First-principles data

initially unpassivated, dimerized silicon (100) in the buckled p(2×2) structure, after adsorbing 16.9 fluorine atoms per nm² (1.18 nm² cell) was studied in RPBE//r2SCAN+rVV10 (remark: a rebuilt layer, which a real surface needn't reach; r2SCAN+rVV10 missed its lab check on level shifts), where its shift of the vacuum level from the unmodified surface (against the potential deep in the slab) equals 1.21 eV.
amorphous HfO2 after Cl-for-OH substitution at 6.7 nm⁻², from an initial OH coverage of 6.7 nm⁻² (1.20 nm² cell) was studied in r2SCAN+rVV10 (remark: a rebuilt layer, which a real surface needn't reach; one patch of a glass that a learned potential made), where its shift of the vacuum level from the unmodified surface (against the potential deep in the slab) equals 2.23 eV.